Computed values

Compound; Space group; Case; Method; Remark; Work function [eV]
FeIr2 (100) surface; C2/m, monoclinic; d_slab = 9.3 Å; HSE12s; "not the ground state; doubtful"; 4.73
Cu3Sn (11-20) surface; P63/mmc, hexagonal; d_slab = 5.5 Å; r²SCAN; doubtful; 4.30
LaIr2PdAl4 (10-10) surface; R-3m, rhombohedral; d_slab = 6.1 Å; r²SCAN; -; 3.42
Y2ScRh3 (010) surface; Cmmm, orthorhombic; d_slab = 14.1 Å; PBEsol; -; 3.48